DFT results

- Na5AlP2O8F2 (P-3, no. 147): an optimally tuned hybrid theoretical bandgap 9.36 eV
- ordered Hf0.25Zr0.75O2 (P1, no. 1): DD-RSH-CAM with spin-orbit coupling theoretical bandgap 6.47 eV
- Mg2BC (R3m, no. 160): r2SCAN theoretical bandgap 0.00 eV
- Sn3TiHf4O16 (P1, no. 1): HSE06 theoretical bandgap 4.83 eV
- Ni2AsO4F (Pnnm, no. 58): r2SCAN+U theoretical bandgap 3.50 eV
- Ag2MgSiTe4 (Pnma): HSE06 theoretical bandgap 1.28 eV
- AlSiSe (R-3m, no. 166): r2SCAN+rVV10 theoretical bandgap 1.28 eV
- Ge2Te3 (C2, no. 5): HSE06 theoretical bandgap 1.34 eV
- HfMgCu2O4 (C2/m, no. 12): r2SCAN+U theoretical bandgap 2.73 eV
- monoclinic MoRb2O4: r2SCAN theoretical bandgap 4.89 eV
- Ge2TeI2 (R-3m, no. 166): HSE06 theoretical bandgap 1.71 eV
- TiMg2ON2 (P-3m1, no. 164): HSE06 theoretical bandgap 1.78 eV